* monoclinic Cs3Au2O4 (#5): r²SCAN number of electrons in occupied 5p states per Cs atom 5.9, centre of gravity of the occupied Cs 5p states with respect to the top of the valence band -8.35 eV, number of electrons in occupied 5d states per Au atom 9.0, centre of gravity of the occupied Au 5d states with respect to the top of the valence band -4.00 eV, number of electrons in occupied 2p states per O atom 5.1, centre of gravity of the occupied O 2p states with respect to the top of the valence band -2.70 eV
* orthorhombic Sr2CuS3 (#71): r²SCAN number of electrons in occupied 3d states per Cu atom 9.5, copper 3d band centre (filled states only, Fermi level at zero) -3.02 eV, number of electrons in occupied 3p states per S atom 5.2, sulfur 3p band centre (filled states only, Fermi level at zero) -2.61 eV
* monoclinic Sr2InGa2 (#12): r²SCAN number of electrons in occupied 5s states per In atom 1.2, indium 5s band centre (filled states only, Fermi level at zero) -5.62 eV, number of electrons in occupied 5p states per In atom 2.4, indium 5p band centre (filled states only, Fermi level at zero) -2.42 eV, number of electrons in occupied 4s states per Ga atom 1.3, gallium 4s band centre (filled states only, Fermi level at zero) -5.87 eV
* cubic Li2CdPb (#225): r²SCAN number of electrons in occupied 4d states per Cd atom 10, cadmium 4d band centre (filled states only, Fermi level at zero) -9.20 eV, number of electrons in occupied 6s states per Pb atom 1.7, lead 6s band centre (filled states only, Fermi level at zero) -8.72 eV, number of electrons in occupied 6p states per Pb atom 3.8, lead 6p band centre (filled states only, Fermi level at zero) -2.12 eV
* YPtCuGa2 (P4/nmm): r²SCAN number of electrons in occupied 4d states per Y atom 1.9, yttrium 4d band centre (filled states only, Fermi level at zero) -2.57 eV, number of electrons in occupied 5d states per Pt atom 9.0, platinum 5d band centre (filled states only, Fermi level at zero) -3.82 eV, number of electrons in occupied 3d states per Cu atom 9.7, copper 3d band centre (filled states only, Fermi level at zero) -3.29 eV
* monoclinic Cs2Mg3F8 (#12): r²SCAN number of electrons in occupied 5p states per Cs atom 5.9, centre of gravity of the occupied Cs 5p states with respect to the top of the valence band -4.65 eV, number of electrons in occupied 2p states per F atom 5.8, centre of gravity of the occupied F 2p states with respect to the top of the valence band -1.23 eV
* C12H8BrClN2O4 (P-1): r2SCAN+rVV10 number of electrons in occupied 2p states per N atom 2.7, centre of gravity of the occupied N 2p states with respect to the top of the valence band -5.32 eV, number of electrons in occupied 4p states per Br atom 5.0, centre of gravity of the occupied Br 4p states with respect to the top of the valence band -1.77 eV, number of electrons in occupied 3p states per Cl atom 5.0, centre of gravity of the occupied Cl 3p states with respect to the top of the valence band -2.60 eV
* monoclinic BiGaTe (#8): r2SCAN+rVV10 number of electrons in occupied 4p states per Ga atom 1.9, number of electrons in occupied 5s states per Te atom 1.7, centre of gravity of the occupied Te 5s states with respect to the top of the valence band -11.00 eV, number of electrons in occupied 5p states per Te atom 4.2, centre of gravity of the occupied Te 5p states with respect to the top of the valence band -2.59 eV